DFT results

## α-cristobalite SiO2(101) surface with 4.9 single silanol groups per nm², surface O atom (bonded to Si, and to Hf of the adsorbate; 0.3 Å below the adsorbate-free surface's top heavy atom) beside the adsorbed product of the step O-HfCl3* + H2O → O-HfCl2(OH)* + HCl (earlier: HfCl4 binds at O-H and loses Cl as HCl), coverage 0.61 per nm²
HSE06 ΔSCF on r2SCAN+rVV10 geometries results
remark: its lab check passed, but had no case like this; the product may have lower forms
binding energy Eb of the oxygen 1s level with respect to the vacuum level of the surface without adsorbates (calibrated to one measured line): 537.41 eV
ΔBE(O 1s) vs. the substrate peak: -0.54 eV

## hydroxylated monoclinic-phase HfO2 (-111), OH site density 2.3 per nm² terminal plus 2.3 per nm² bridging, reaction O-H* + ZnEt2 → O-ZnEt* + C2H6 (first ligand exchange), 1.31 nm² cell
ωB97M-V//r2SCAN+rVV10 results
remark: not checked against measurements
adsorption energy before reaction, E(adsorbed) − E(separated): -1.60 eV
reaction energy ΔE, separated reactants → separated products: -1.40 eV
overall reaction energy at the best site found, separated reactants to separated products: -1.81 eV
reaction energy ΔE, separated reactants → adsorbed products (before desorption): -1.81 eV
E_des (product): 0.41 eV

## pristine Mo(110), N atom (in H3N2; bonded to H and N, and to 2 Mo of the surface) of the adsorbed product of the step N2H4 → NHNH2* + H* (N2H4 dissociates at a bond to H), coverage 0.89 per nm²
r2SCAN+rVV10 results
remark: the product may have lower forms
r(N-H): 1.02 Å
length of the N–N bond: 1.45 Å
d_min(N_ads–Mo_surf): 2.13 Å
N-Mo bond length to surface (max): 2.21 Å
height above the topmost non-hydrogen atom of the adsorbate-free surface: 1.7 Å

## 3C polytype of SiC (F-43m) with antimony substituting for 3.7% of the silicon at a dopant density of 1.8×10²¹ cm⁻³, periodic array of neutral dopants, at the undoped r2SCAN lattice, no spin-orbit coupling
HSE06 on r2SCAN geometries results
remark: this method missed its lab check
calculated Eg(doped) − Eg(undoped), taken between host-like band edges: -0.094 eV